Calculated properties

At the DFT-r2SCAN level, monoclinic Hf5U3C8 (space group C2/m) shows an E_f of -0.74 eV/atom.
At the DFT-r2SCAN level, triclinic Ti16PtMg15O48 (space group P1) shows an E_f of -3.13 eV/atom.
At the DFT-r2SCAN level, cubic Cu3Pt6Ti7N3 (space group Pm-3m) shows an E_f of -1.05 eV/atom.
At the DFT-r2SCAN level, monoclinic IrNiAs2Se2 (space group Pc) shows an E_f of -0.45 eV/atom.
According to DFT-r2SCAN, rhombohedral AlAuO2 (space group R-3m) has an E_f of -2.08 eV/atom.
At the DFT-r2SCAN level, tetragonal GaPt2O6 (space group P42/mnm) shows an E_f of -1.00 eV/atom.
At the r²SCAN+rVV10 level, hexagonal MgS (space group P63/mmc) shows an E_f of -1.68 eV/atom. Experimentally, MgS (niningerite, Fm-3m) has a formation enthalpy of -348 kJ/mol (298.15 K).
According to DFT-r2SCAN, Sr6Cr2Ge3WO18 (space group P-3m1) has an E_f of -2.66 eV/atom.
According to DFT-r2SCAN, KLiCuPO4 (space group P32) has an E_f of -2.05 eV/atom.
According to r²SCAN+rVV10, rhombohedral Ta2SnPbS4 (space group R3m) has an E_f of -0.92 eV/atom.
At the DFT-r2SCAN level, Mn2C (space group P-31m) shows an E_f of -0.04 eV/atom.
At the DFT-r2SCAN level, monoclinic In2ZnGeN4 (space group Pc) shows an E_f of -0.20 eV/atom.